Calculated properties

| compound | space group | functional | main component V<sub>zz</sub> of the EFG tensor at Pt [×10²¹ V/m²] | EFG asymmetry parameter η at the Pt site |
|---|---|---|---|---|
| Pt2HfIn | P63/mmc | DFT (r2SCAN) | -16.5 | 0.00 |